dangling bond on a Ge atom bonded to three Ge, with added F, near the interface of nitrided GeO$_{2}$ on Ge(001), located in Ge, interface 2 at a distance of 0.9 Å
functional: TASK
remark: one site in one model; a metastable level in HSE06; a lower structure may be missing; the defect moves or rebonds away from this site; the same calculation in HSE06 missed its lab check
E$_{t}$ − E$_{v}$ (-1/-2), Ge: 0.40 eV

H interstitial close to the Ge(001)/Al$_{2}$O$_{3}$ interface, 0.2 Å into the Ge from interface 1, the upper (001) face of Ge against Al2O3, bonded to 1 O at charge +1, bonded to 1 Ge at charge -1
functional: HSE06
remark: one site in one model; a metastable level; not converged with the cell's size; this method missed its lab check
E$_{t}$ − E$_{v}$ (0/-1), Ge: 0.05 eV
E$_{C}$ − E$_{t}$ (0/-1, Ge): 0.62 eV
(0/-1) charge transition level above the VBM of amorphous Al$_{2}$O$_{3}$: 2.33 eV
(0/-1) charge transition level below the CBM of amorphous Al$_{2}$O$_{3}$: 3.11 eV

HfO$_{2}$/Ge(001) interface with a nearby oxygen vacancy, a-HfO$_{2}$, 0.4 Å from interface 1 = upper Ge(001) surface in contact with HfO$_{2}$
functional: HISS
remark: one site in one model; one charge is only metastable; the same calculation in HSE06 missed its lab check
E$_{t}$ − E$_{v}$ (0/-2), Ge: 1.17 eV

normal Ge-Si bond in the near-interface region of the SiO$_{2}$/Ge(001) stack, 0.2 Å from interface 2 in a-SiO$_{2}$, coordinated by 2 Ge, 1 O and 1 Si
functional: r2SCAN
remark: one site in one model; one charge is only metastable; includes a wider rearrangement of the stack; the defect moves or rebonds away from this site; a lower state of another sort isn't counted; not converged with the cell's size; the same calculation in HSE06 missed its lab check
E$_{t}$ − E$_{v}$ (+2/0), Ge: -0.28 eV